{"formula": "trigonal AgNi2Te3", "sg": "P-3m1", "xc": "r2SCAN meta-GGA", "unscreened plasma energy of free electrons [eV]": 2.01, "least unscreened plasma energy over polarisations [eV]": 1.42, "lowest plasmon [eV]": 16.70, "plasmonic quality −ε1/ε2 at 633 nm": 0.13, "sunlight absorbed by an opaque piece [%]": 44, "daylight through a 10 nm film [%]": 23}
{"formula": "orthorhombic Cs2PdIrO4", "sg": "Amm2", "xc": "r2SCAN meta-GGA", "nearest neighbours (Ir–O) [Å]": 1.91, "nearest neighbours (Pd–O) [Å]": 2.01, "nearest neighbours (Cs–O) [Å]": 2.96}
{"formula": "tetragonal LaAcO2Te", "sg": "I4mm", "xc": "r2SCAN meta-GGA", "elastic constant (C11) [GPa]": 148, "elastic constant (C12) [GPa]": 36.9, "elastic constant (C13) [GPa]": 38.6, "elastic constant (C33) [GPa]": 100, "elastic constant (C44) [GPa]": 20.5, "elastic constant (C66) [GPa]": 48.9}
{"formula": "Zr2B", "sg": "Cmcm", "xc": "r2SCAN meta-GGA", "unscreened plasma energy of free electrons [eV]": 4.11, "least unscreened plasma energy over polarisations [eV]": 2.47, "lowest plasmon [eV]": 18.10, "plasmonic quality −ε1/ε2 at 633 nm": 0.19, "sunlight absorbed by an opaque piece [%]": 41, "daylight through a 10 nm film [%]": 32}